First-principles data

compound & space group & system & theory & remark & result \\
\hline
MnFe2Ni intermetallic & P4/mmm & (001) in-plane biaxial strain of -0.8% & r2SCAN & doubtful & energy difference ΔE with respect to the unstrained lattice 0.807 meV atom⁻¹; average in-plane stress (tensile positive) -1.245 GPa \\
InGeP & P3m1 & - & r2SCAN & - & nearest-neighbor distance averaged over all atoms 2.611 Å; lattice constant a 3.734 Å; c lattice constant 5.240 Å \\
Sc3Se2S2 & C2/m & -1% axial strain in the [010] direction & r2SCAN & - & longest Sc bond length in the first coordination shell 2.777 Å; mean transverse normal strain 0.268 % \\
LaSH & P-6m2 & - & HSE06 & doubtful: it includes the strain energy of another functional's geometry & ΔHf -1.75 eV atom⁻¹ \\